DFT results

According to PET-OMat-S (machine-learned potential), tetragonal Sr-Mg-Sn compound SrMg2Sn2 (space group I4/mmm) has a bulk modulus of 37 GPa.
At the LDA level, trigonal SiGeS4 (space group P-3m1) (2/2 SL) shows a calculated band gap of 0.44 eV.
At the HSE level, GdLuO3 (space group P3m1) (1 + 1 superlattice) shows a calculated band gap of 5.69 eV.
According to GGA-PBEsol, Sr2Zn2In4SnPb (space group P4mm) (1 + 1 superlattice) (remark: doubtful: the k-mesh, or the interpolation on it, may be too coarse) has a density of states within about 0.4 eV of the Fermi level of 0.327 states/eV per atom.